According to DFT-LDA, K3TaSeTe3 (R3m) has a calculated direct gap E_g,dir of 1.192 eV.
According to HSE06 hybrid DFT, Cd8S6TeSe (Pm) has a calculated direct gap E_g,dir of 1.044 eV.
At the HSE06 hybrid DFT level, sodium tetrathioarsenate (Pmn21) shows a calculated direct gap E_g,dir of 3.527 eV.
At the HSE06 hybrid DFT level, Pb3HgTe4 (P1) shows a calculated direct gap E_g,dir of 1.219 eV.